When the neutral rhenium vacancy (VRe) in trigonal NbReSi (P31m) (27-atom cell, from the pure elements) is calculated with optB88-vdW (remark: doubtful: it includes the strain energy of another functional's geometry), the formation energy E<sub>f</sub> is 0.19 eV.